DFT results

Formula & Symmetry & System & Functional & Remark & Energy of formation [eV] \\
\hline
Hf$_{3}$C$_{2}$Si & #194 & neutral B$_{\mathrm{i}}$, 36-atom cell, μ$_{i}$ = μ$_{i}$(pure element) & PBEsol & - & -0.22 \\
ordered NbW$_{0.5}$Mo$_{0.5}$Si$_{4}$ & #35 & neutral V$_{\mathrm{Nb}}$ (site 1 of 2), 36-atom cell, μ$_{i}$ = μ$_{i}$(pure element) & PET-MAD-S 1.6 (machine-learned potential) & - & 4.27 \\
Cd2ZnSSe2 & P3m1 & neutral Cd vacancy (site 2 of 4), 36-atom cell, from the pure elements & LDA & doubtful: it includes the strain energy of another functional's geometry & 3.94 \\
Mn$_{9}$Hf$_{2}$Sc & #12 & neutral O$_{\mathrm{i}}$, 36-atom cell, μ$_{i}$ = μ$_{i}$(pure element) & PBEsol & doubtful: it relaxed to a cell whose proportions differ from the given one's by over 8% & -1.12 \\